First-principles data

## cubic BAs (F-43m), O on As's site, charge -1, 2 unpaired electrons, O relaxed off the site
HSE06 results
remark: from a small supercell, whose images affect the defect strongly
distance from O to B (the 2 nearest B among the neighbors of O and of its starting site): 1.42 Å
stretching force constant between O and B (the 2 nearest B among the neighbors of O and of its starting site): 17.0 eV/Å²
distance from O to B (the 3rd to 4th nearest B among the neighbors of O and of its starting site): 2.80 Å
stretching force constant between O and B (the 3rd to 4th nearest B among the neighbors of O and of its starting site): 0.7 eV/Å²